TiNb2Au (space group P4mm) / r2SCAN / average Bader volume of Ti: 11.4 Å3 / average Bader volume of Nb: 17.5 Å3 / average Bader volume of Au: 23.4 Å3
CaLa2CoO6 (space group P-1) / r²SCAN+U / effective electron mass at 6° to the c direction: 6.1 mₑ / me* at 24° from a: 18 mₑ / conduction-band effective mass 11° off the ac-plane normal: 37 mₑ
LiYb4AuO8 (space group Cmmm) / r2SCAN / energy above the ground-state hull: 72 meV/atom / cohesive energy: 5.26 eV/atom / ρ_calc: 10.08 g cm⁻³ / formation energy per atom including spin-orbit coupling: -2.738 eV/atom
Pb2CrF6 (space group P-1) / r²SCAN+U / energy above the ground-state hull: 55 meV/atom / ρ_calc: 7.35 g cm⁻³ / formation energy per atom including spin-orbit coupling: -2.526 eV/atom
Rb2TlInO4 (space group P2/m) / HSE06 / calculated band gap: 2.47 eV
C3H13Cl2N3OPt (space group P-1) / HSE06 / calculated minimum direct band gap: 3.48 eV / bandgap calculated with spin–orbit coupling (SOC): 3.32 eV / calculated direct band gap with SOC: 3.39 eV
C7H8N2OS2 (space group P-1) / r²SCAN+rVV10 / E_form: -0.03 eV/atom
Er2SiO4Se (space group Pbcm) / r2SCAN / 5d-projected electron count per Er site in the occupied bands: 1.3 / band center ε_5d − E_VBM of occupied Er states: -4.81 eV / 3p-projected electron count per Si site in the occupied bands: 0.8 / band center ε_3p − E_VBM of occupied Si states: -7.10 eV / 2p-projected electron count per O site in the occupied bands: 5.0 / band center ε_2p − E_VBM of occupied O states: -5.51 eV
La6Ag2ON (space group P21/c) / r²SCAN+rVV10 / density of states at the Fermi level: 0.68 per eV per atom
LiCuCdF6 (space group P-31c) / r²SCAN shifted to the HSE06 gap / refractive index in the long-wavelength limit: 1.65 / ε∞: 2.73 / refractive index at a wavelength of 589 nm: 1.70 / long-wavelength Δn: 0.009 / Δn at 589 nm: 0.009 / reciprocal dispersive power: 17
MgIn2Ga (space group P4/mmm) / r2SCAN / electric field gradient Vzz at Mg: -0.13 ×10²¹ V/m² / η of the EFG at Mg: 0.00 / magnitude of the Mg quadrupole coupling constant: 0.640 MHz / highest Mg NQR frequency: 0.192 MHz / electric field gradient Vzz at In: 3.55 ×10²¹ V/m² / η of the EFG at In: 0.59
Pd5Zn3 (space group Cmmm) / r2SCAN / avg. Bader charge (Pd): -0.31 e / avg. Bader charge (Zn): 0.52 e
GdFe(CN)6·4H2O (space group Cmcm) / r²SCAN+rVV10 / net magnetization: 0.23 μ_B/atom
Ba5In6 (space group P-6m2) / r2SCAN / net magnetization: 0.08 μ_B/atom
Ca3Au8Sn3 (space group C2/m) / r2SCAN / density of states at the Fermi level: 0.37 per eV per atom
Ta2MnSi3 (space group P63/mmc) / r2SCAN / distance between the nearest manganese and silicon atoms: 2.38 Å / minimum Ta–Ta interatomic distance: 2.76 Å
La2FeC2 (space group C2/m) / r2SCAN / plasma frequency: 1.68 eV / square root of the mean-square Fermi velocity: 2.35 ×10⁵ m/s / λ × ρ0: 45.0 ×10⁻¹⁶ Ω m² / lowest free-carrier plasma energy: 1.16 eV / maximum plasma energy ħω_p: 2.31 eV / ρλ product along the best axis: 25.3 ×10⁻¹⁶ Ω m²
Cs2PbBr3F (space group Immm) / HSE06 / calculated band gap: 3.26 eV
Rb2Ga3 (space group I4/mmm) / r²SCAN shifted to the HSE06 gap / ordinary index no at 589 nm (E ⊥ c): 4.72 / index of refraction for c-polarized light (589 nm): 4.96
Nb2W3Mo3 (space group Immm) / r2SCAN / E_form: -0.07 eV/atom
SiTe2 (space group P21/c) / r²SCAN+rVV10 / avg. Bader charge (Si): 0.85 e / avg. Bader charge (Te): -0.42 e
MgAgAl3 (space group P21/m) / r2SCAN / elastic tensor component C46: 6.4 GPa
Ca2NiRh3Ge4 (space group P-4m2) / r2SCAN / electric field gradient Vzz at Ca: 1.18 ×10²¹ V/m² / η of the EFG at Ca: 0.15 / magnitude of the Ca quadrupole coupling constant: 1.16 MHz / highest Ca NQR frequency: 0.248 MHz / electric field gradient Vzz at Ni: -1.04 ×10²¹ V/m² / η of the EFG at Ni: 0.00
Mg8Rh2Bi3 (space group Cmmm) / r2SCAN / N(EF) with SOC: 0.34 per eV per atom